Computed values

compound  space group  system  theory  remark  result  measured
monoclinic HfO2  -  Co substitutional on Hf, charge 0, spin 5/2, about C1 symmetry, nucleus: O with 1 Co at 2.11 Å and 3 Hf at 2.14 to 2.26 Å, 2.11 Å from the atom with the most spin  HSE  a lower, rearranged state exists  net p spin on the atom (in its PAW sphere) 0.092 electrons  -
an O vacancy near the interface of amorphous HfO2 on amorphous InGaZnO4  -  6.7 Å into the amorphous InGaZnO4 from interface 2, total charge 0, reaction: the O vacancy + H2 → 2 H on its cations  HSE  one path at one site in one model; may include a change elsewhere in the stack; not checked against measurements  energy of the transition state relative to the neutral site alone and H2 in the gas 1.57 eV  -
theta-Al2O3  C2/m  H migration by the interstitial mechanism, path: the lowest for long-range travel along one line, charge -1  HSE  not checked against measurements  migration barrier 1.29 eV; migration volume (positive if pressure raises the barrier) 0.4 Å³; slope of the migration barrier with tensile biaxial strain in the (001) plane -24 meV/%; slope of the migration barrier with tensile strain under uniaxial stress along [100] 99 meV/%  -
a-InGaZnO4 obtained at a quenching rate of 3 K ps⁻¹  -  O atom (bonded to 2 In and 1 Ga; 3.36 Å from the defect) at an O vacancy (charge 0; the missing O was bonded to 2 Ga and 1 Zn; nearest metals Ga at 1.4 Å, Zn at 1.4 Å, Ga at 2.1 Å, Zn at 3.5 Å and Zn at 3.6 Å)  r²SCAN  not checked against measurements; a learned potential made the glass; with the core hole its sign may differ  initial-state O 1s binding-energy shift (relative to its element's mean in the defect-free film) -0.20 eV; initial-state O 1s binding-energy shift (relative to the same atom without the defect) -0.07 eV  -
amorphous Si3N4 film surface with NH2 and NH site densities of 4.3 and 4.3 nm⁻², respectively  -  reaction HfI4 → HfI3* + I*, 1.16 nm² cell  rev-vdW-DF2//r²SCAN+rVV10  r2SCAN+rVV10 missed its lab check on barriers; its edge-sharing tetrahedra may be unusually reactive; one patch of a glass that a learned potential made; the saddle may be that of another motion; the slab has a lower form  transition-state energy (relative to the separated reactants) -0.39 eV  -
otherwise clean (2×1)-Si(001) with a lone C atom right below the active site  -  reaction H* + H* → H2(g) (recombinative desorption) at the two atoms of one dimer (Si-H and Si-H), 2.36 nm² cell  RPBE//r²SCAN+rVV10  r2SCAN+rVV10 missed its lab check on barriers; a lower path may exist  activation barrier 2.50 eV; reverse barrier (from the adsorbed products) 0.61 eV  -
bare Ru(0001)  -  bis(ethylcyclopentadienyl)ruthenium adsorbed on a full inhibitor layer of CF3COOH (bound by CF3COOH → C2O2F3* + ½ H2; 6.3 per nm²), 1.57 nm² cell  rev-vdW-DF2//r²SCAN+rVV10  not checked against measurements  molecular adsorption energy (negative if bound) -0.73 eV  -
Si–O bond cleavage in Si(OH)2F-OSiH3 (a cluster model of SiO2) by NH3 in aqueous solution  -  3 further explicit waters, etchant at 1 mol/L, associative path  DLPNO-CCSD(T)/CBS//B3LYP-D4 plus ωB97M-V/SMD solvation  this method missed its lab check  Gibbs energy of the third intermediate relative to the separated reactants (adduct, 25 °C) 90.7 kJ/mol; Gibbs energy of the fourth transition state relative to the separated reactants (Si-O breaks, 25 °C) 95.7 kJ/mol; Gibbs energy of the product complex relative to the separated reactants (25 °C) 35.9 kJ/mol  -
otherwise H-covered Si(001)-2×1  -  band of the rock of AsH2 bonded to Ge (one mode per cell) at the reacting site after the step AsH3(g) → AsH2* + H* (at the two atoms of one dimer (bare Ge and bare Ge)), 2.4 nm² cell  rev-vdW-DF2  the product may have lower forms  harmonic wavenumber 591 cm-1  -
gas-phase reaction ZnCl(OEt) → ZnCl + OEt  -  -  CCSD(T)//PBE0-D3(BJ)  not checked against measurements  bond dissociation enthalpy at 298 K 365.0 kJ/mol  -
RbTe6 (rubidium telluride)  C2/c, monoclinic  r2SCAN structure, axes b < a < c  LAK  without dispersion, so weakly bound layers or chains may lie too far apart  mean Fermi velocity 13.8 ×10⁵ m/s  -
RuSi  Pm-3m  O trapped at a vacancy of Si, O next to 1 Si, including the vacancy's formation, O taken from H2O with release of H2, removed Si referred to the pure element  r²SCAN  not checked against measurements  solution energy (without zero-point energy) 3.31 eV; solution energy (with zero-point energy) 3.09 eV  -
F-doped silicon oxide (SiOF) with 7 at.% F (amorphous Si36F8O68 model)  -  reaction Si-O + HCl → Si-Cl + H-O of one molecule with one Si-O bond, at one 1.63 Å bond picked for a low transition state, with the attacked Si bonded to 4 O, and the leaving O to 2 Si at an angle of 132° to the bond, at the transition state  r²SCAN+rVV10  the glass is a bond-switching model; the highest of 2 saddles  Bader charge of the attacked Si 3.19 e; Bader charge of the leaving O -1.50 e; Bader charge of the molecule's Cl -0.75 e; Bader charge of the transferred H 0.69 e  -
aqueous [Sn(C6H4O2)(OH)2(H2O)2]  -  octahedral, singlet, ligand bound by 2 phenolic O; ligand, in any protonation state: catecholate  B3LYP-D4/C-PCM with no outer waters  -  highest harmonic wavenumber 3793 cm-1  -
bixbyite In2O3  Ia-3, cubic  vacancy–vacancy defect pair (V_O–V_O), net spin 1 μB at charge +3 and 0 μB at charge +2, in a metastable form at charge +3  r²SCAN  one charge is never the lowest (negative U); the pair isn't bound at some charges  mass-weighted displacement ΔQ between the charge states (+3/+2) 2.87 amu^½ Å; largest displacement of an atom between the charge states (+3/+2) 0.22 Å  -
dissociation of adsorbed AlH3F into adsorbed AlH3 and an adsorbed F atom on Al-terminated γ-TiAl(110)  -  -  harmonic transition-state theory on r²SCAN+rVV10//rev-vdW-DF2  the same calculation in rev-vdW-DF2 missed its lab check on barriers; the barrier may be far too high, as the path may not begin at the reactant's lowest pose; the slab's lower magnetic state isn't used  log10 of the backward rate constant in s⁻¹ (300 °C, per site at unit coverages) 9.6  -
InGaZnO4 (space group R3m) doped with 1.4×10²¹ cm⁻³ Nb on 11.1% of the In sites  -  crystal with Ga and Zn in separate layers, periodic array of neutral dopants, at the undoped r2SCAN lattice, site symmetry m, no spin-orbit coupling  LAK on r²SCAN geometries  not checked against measurements; another form is close in energy, and other methods may prefer it; one dopant per cell can't show mixed charge states  number of free electrons per dopant 1  -
wurtzite Al0.67Sc0.33N with Si on 6.25% of the cation sites and compensating vacancies on 2.08% of the cation sites  -  stress-free, one quasi-random Al28Sc16Si3N48 cell, lowest unconstrained path found for polarization reversal in 48 formula units  HSE06 on r²SCAN+rVV10 geometries  not checked against measurements  switching barrier 63.9 meV per formula unit  -
gas-phase reaction Si2Cl6 + H2O → SiCl3(OH) + SiHCl3  -  -  PBE0-D3(BJ)  not checked against measurements; the barrier from the reactants' complex may be much higher  activation enthalpy at 298 K (one step, from separated reactants) 141.6 kJ/mol; activation entropy at 298 K and 1 bar (one step, from separated reactants) -137 J/(mol K)  -
a 4-atom Rh cluster on α-cristobalite SiO2(101) with 4.9 F per nm²  -  lowest flat-lying form  r²SCAN+rVV10  the flat form isn't level  shortest Rh-Rh distance within the cluster 2.43 Å; shortest distance to a surface F atom 2.28 Å; net Bader charge on the cluster 0.41 e; net Hirshfeld spin moment on the cluster 5.8 μB; adhesion energy against the free cluster frozen in this shape (positive if bound) 1.26 eV  -
Tc + Pt system (two neutral atoms in free space)  -  lowest electronic state found, classical scattering by the repulsive part of the potential, Pt striking Tc at rest, by laboratory energy  scalar-relativistic r²SCAN  not checked against measurements  nuclear stopping cross section (at 299 eV) 658 eV Å²; nuclear stopping cross section (at 898 eV) 1340 eV Å²; nuclear stopping cross section (at 2993 eV) 2670 eV Å²; nuclear stopping cross section (at 8978 eV) 4520 eV Å²  -
C2H5* on Pt(111)  -  1.29 nm² cell  rev-vdW-DF2  -  work function (4.7 per nm²) 4.52 eV; mean Bader charge per adsorbate (4.7 per nm²) -0.01 e; work function (5.4 per nm²) 4.46 eV; mean Bader charge per adsorbate (5.4 per nm²) -0.02 e; work function (6.2 per nm²) 4.34 eV; mean Bader charge per adsorbate (6.2 per nm²) -0.02 e  -
the gas-phase abstraction Ru(dmbd)(CO)3 + NH2 → Ru(CH3C(CH2)C(CH2)CH2)(CO)3 + NH3  -  dmbd: 2,3-dimethylbutadiene  r²SCAN-D4//ωB97X-D3(BJ)  the same calculation in ωB97M-V missed its lab check on activation energies  activation enthalpy at 298 K (from separated reactants, doublet path) 2.2 kJ/mol  -
surface decomposition of SiI2CH2CHCH2* to SiICH2CHCH2* + I* on the Si termination of NiSi2(111)  -  -  optB88-vdW//rev-vdW-DF2  not checked against measurements  reaction energy (each species adsorbed separately) -0.27 eV  -
hafnon (HfSiO4)  -  Al interstitial defect  HSE  a lower state may be missing; the guest may have taken a host atom's site; the carriers may be the host's own; a charge may not be stable; this method missed its lab check  lowest stable charge -3 e  -
clean copper (100) surface  -  ordered monolayer of the thiol C2H6S (R-SH → RS* + ½ H2, R = ethyl), 5.26 molecules per nm², 2 per cell  optB88-vdW on rev-vdW-DF2 geometries  this kind of calculation missed its lab check; without the metal adatoms that real thiolates bind; such changes were mostly too negative; noisy by about 0.05 eV  change in work function on coating -1.87 eV  -
the aqueous equilibrium [Ga(H2O)6]³⁺ + N2H4 ⇌ [Ga(N2H5)(OH)(H2O)4]³⁺ + H2O  -  ligand, in any protonation state: hydrazine  PBE0-D3(BJ)/SMD//B3LYP-D4 with no outer waters  the same calculation in ωB97M-V/SMD missed its lab check; the method's mean absolute error on like measurements is 8.8 log units  log10 of the binding constant at 25 °C 8.4  -
HCN* dissociation to CH* + N* on the CoSi(100) surface exposing both Co and Si  -  -  harmonic transition-state theory on r²SCAN+rVV10//rev-vdW-DF2  the same calculation in rev-vdW-DF2 missed its lab check on barriers; the energy of spin polarization is rev-vdW-DF2's; the slab's lower magnetic state isn't used  log10 of the backward rate constant in s⁻¹ (300 °C, per site at unit coverages) 1.1  -
gaseous WCl5(PH3)  -  -  PBE0-D3(BJ)  -  dipole moment 4.78 D; HOMO energy -6.71 eV; calculated HOMO-LUMO gap 2.44 eV; zero-point energy 90.1 kJ/mol; standard entropy at 298 K 476 J/(mol K); harmonic wavenumber of the strongest infrared band 353 cm-1  -
wurtzite BeO  -  H–vacancy defect pair (H_i–V_Be), charge -1, atom: O with 3 Be at 1.56 to 1.57 Å, 1.8 Å from the defect  r²SCAN  -  Bader charge of O (ground state) -1.69 e; change in the Bader charge of O (from the perfect crystal) 0.03 e  -
the gas-phase reaction TeH(OH) → Te + H2O  -  -  ωB97M-V//PBE0-D3(BJ)  not checked against measurements; spin-orbit coupling is treated only roughly  reaction enthalpy at 298 K 28.5 kJ/mol; Gibbs energy of reaction at 298 K and 1 bar -1 kJ/mol; Gibbs energy of reaction at 500 K and 1 bar -21 kJ/mol; Gibbs energy of reaction at 700 K and 1 bar -41 kJ/mol  -
epsilon-NiIn  P6/mmm  -  r²SCAN  -  lattice constant a 5.2185 Å; lattice constant c 4.3316 Å  a = 5.25 Å (CoSn type (B35))